Calculated properties

Q: What does BLYP give for calcite-type VBO₃ (R3̄c)?
A: The V spin moment is 1.61 Bohr magnetons.

Q: What does LDA give for VRu₂Ge (Fm3̄m)?
A: The V spin moment is 0.74 Bohr magnetons.

Task: estimate the LAK result for D022 VAl3 (I4/mmm).
Answer: V spin moment 0.00 Bohr magnetons

Q: What does optB88-vdW give for MoPt2-type Pt₂V?
A: The V spin moment is 0.00 Bohr magnetons.